Calculated properties

r2SCAN meta-GGA run on Ga3VO7 in R3m, Ge_Ga center, 1 in every 9 substituted finished: substitutional energy = 1.85 eV
r2SCAN meta-GGA run on CuClI in P-1, (100) surface, 8.1 Å film finished: mean nearest-neighbour (NN) spacing = 2.328 Å, film thickness (nucleus to nucleus) = 7.500 Å, min. internuclear distance = 2.197 Å
DFT-LDA run on LaScO4 in Cm finished: calculated VBM–CBM gap = 3.14 eV
MACE-MPA-0 (machine-learned potential) run on YAgAl4Ge2 in R-3m, (11-20) surface, 8.4 Å film finished: surface energy σ = 0.85 J/m2
optB88-vdW run on Ti2Pd2GaBi in I-42d finished: calculated VBM–CBM gap = 0.49 eV
DFT-LDA run on Zr2TiVC4 in R3m, (11-20) surface, 7.9 Å film finished: average DOS within approximately ±0.2 eV of the Fermi level = 0.362 states/eV per atom
DFT (PBEsol) run on TiNb5Mo6 in Immm finished: lowest zone-center optical phonon frequency (negative if imaginary) = 135.8 cm^-1
MACE-MPA-0 (machine-learned potential) run on Mg3WRh4 in I4/mmm, (100) surface, 4.3 Å film finished: surface energy σ = 1.53 J/m2
r2SCAN meta-GGA run on Y2CSe in R-3m finished: unit-cell parameter a = 3.770 Å, lattice constant c = 19.70 Å, ρ_calc = 5.522 g/cm³, mean nearest-neighbour (NN) spacing = 2.644 Å, average distance between Y and its 3 nearest neighbours = 2.551 Å
r2SCAN meta-GGA run on YNiB4 in I4/mmm, neutral Y vacancy (site 2 of 2), 24-atom cell finished: average DOS within approximately ±0.4 eV of the Fermi level = 0.239 states/eV per atom
DFT (PBEsol) run on Cs2CuAuCl6 in I4/mmm finished: calculated VBM–CBM gap = 0.47 eV
TASK run on (100) Fe2PdNi2 surface in P4/mbm, 6.7 Å thin film finished: net magnetization = 1.66 μ_B/atom
PET-MAD-S 1.6 (machine-learned potential) run on ScAuZnIn in F-43m, Ga_Zn center, 1 in every 8 substituted finished: substitutional energy = 0.21 eV
DFT (PBEsol) run on SrTa3O6 in R3m, neutral V_Sr center, supercell of 50 atoms finished: average DOS within approximately ±0.4 eV of the Fermi level = 0.426 states/eV per atom
DD-RSH-CAM run on In3Al2AsSb4 in Imm2, neutral Sb-on-In antisite (site 3 of 3), 30-atom cell finished: calculated energy gap between occupied and unoccupied states = 0.222 eV
HSE06 hybrid DFT run on (100) YAgS2 surface in P2/m, 6.5 Å thin film finished: mean nearest-neighbour (NN) spacing = 2.557 Å, film thickness (nucleus to nucleus) = 4.769 Å, min. internuclear distance = 2.486 Å
optB86b-vdW run on Sn4SSe7, nanosheet (remark: doubtful) finished: IP = 6.16 eV
HSE06 hybrid DFT run on 2H-tungsten telluride, nanosheet, N = 3 layers finished: calculated VBM–CBM gap = 1.38 eV; vs measured: WTe2 (1T', 6-layer polytype): band gap 0.06 eV (quantum spin Hall monolayer on bilayer graphene/6H-SiC, scanning tunneling spectroscopy)
HSE12s run on (100) Au8In surface in C2/m, 12.9 Å thin film finished: calculated VBM–CBM gap = 0.00 eV
DFT (PBEsol) run on In7As2Sb5 in P1, Se_As center (site 2 of 2), 1 in every 4 substituted (remark: doubtful) finished: substitutional energy = -0.27 eV
r2SCAN+D3(BJ) run on PdCu5Zn6 in Cmmm, (010) surface, 11.4 Å film finished: work function Φ = 4.57 eV
DFT-LDA run on MgLaCu2Ga2 in P-3m1 finished: average DOS within approximately ±0.2 eV of the Fermi level = 0.608 states/eV per atom
r2SCAN+rVV10 run on FeCo5Ga2 in I4/mmm finished: average DOS within approximately ±0.4 eV of the Fermi level = 0.603 states/eV per atom, spin polarisation near the Fermi level = -47.22 %, maximum site-projected spin moment = 3.069 Bohr magnetons
TASK run on LaAuAl in Imm2, neutral La vacancy (12-fold site), 24-atom cell finished: average DOS within approximately ±0.4 eV of the Fermi level = 0.480 states/eV per atom
SevenNet-0 (machine-learned potential) run on (110) Pt4CuGa surface in C2/m, 10.8 Å thin film finished: surface energy σ = 1.38 J/m2
r2SCAN meta-GGA run on Li2MgZnN2 in R3m, neutral Zn_N center (next to 4 Li, 3 Mg and 1 Zn), supercell of 24 atoms (remark: doubtful) finished: net μ_spin per cell = 1.062 Bohr magnetons
SevenNet-l3i5 (machine-learned potential) run on LaHfSbO6 in P312, (11-20) surface, 5.4 Å film finished: surface energy σ = 1.05 J/m2
r2SCAN+rVV10 run on Sr2CaI6, Te substituting for I (next to 2 Ca and 1 Sr) in a sheet, 1 in 18 finished: EA = 5.17 eV
DFT (PBEsol) run on Pd4Au2Ag in P1, neutral V_Au center (next to 2 Ag, 2 Au and 8 Pd), supercell of 28 atoms finished: average DOS within approximately ±0.4 eV of the Fermi level = 1.106 states/eV per atom
optB88-vdW run on Pt2Ni2GeSi in P4mm, Pd_Ni center, 1 in every 8 substituted (remark: doubtful: it includes the strain energy of another functional's geometry) finished: substitutional energy = 0.23 eV
CAM-B3LYP run on zircon-type lutetium orthovanadate, Cu_V center, 1 in every 6 substituted (remark: doubtful) finished: calculated largest energy gap near the Fermi level = 4.608 eV; vs measured: undoped LuVO4 (I41/amd): band gap 3.8 eV (single crystal)
r2SCAN meta-GGA run on (110) TaWGe2Si2 surface in P4/mmm, 6.9 Å thin film finished: average DOS within approximately ±0.2 eV of the Fermi level = 0.719 states/eV per atom